DFT results

Task: estimate the DFT-PBEsol result for monoclinic BiBa2SbO6 (uniaxial strain ∥ [100]: +3%, transverse dimensions constant).
Answer: low-frequency dielectric constant 38.8

Task: estimate the DFT-PBEsol result for AlPS2Se2 in P1.
Answer: low-frequency dielectric constant 8.9

Q: What does DFT-r2SCAN give for AuAg3CsRbP2 in Cm (remark: doubtful)?
A: The low-frequency dielectric constant is 12.3.

Q: What does DFT-PBEsol give for zirconium molybdate in Pmn2_1 (-1% uniaxial strain parallel to [001])?
A: The low-frequency dielectric constant is 12.3.

Q: What does DFT-PBEsol give for LaTlSSe in P-6m2 (on the lattice of YTlSSe)?
A: The low-frequency dielectric constant is 19.5.

Q: What does DFT-r2SCAN give for AuLaSe2 in C2/m?
A: The low-frequency dielectric constant is 14.3.

Q: What does DFT-r2SCAN give for barium orthovanadate in R-3m (pressurized to 12 GPa)?
A: The low-frequency dielectric constant is 13.4.
In experiments on Ba3V2O8 (R-3m) at ambient pressure, the static permittivity is 13 (ceramic, at microwave frequency).

Q: What does DFT-PBEsol give for KTaF6 in P42/mcm?
A: The low-frequency dielectric constant is 8.3.

Q: What does DFT-r2SCAN give for K2ScSbTe3S in Pm (+2.4% uniaxial strain along [001])?
A: The low-frequency dielectric constant is 21.0.

Task: estimate the DFT-PBEsol result for MgCdPbZnSe4 in I-4.
Answer: low-frequency dielectric constant 11.1

Q: What does DFT-PBEsol give for zinc indium selenide in P-42m (remark: doubtful)?
A: The low-frequency dielectric constant is 11.9.

Q: What does DFT-PBEsol give for Rb2NaTiOF5 in I4mm?
A: The low-frequency dielectric constant is 7.9.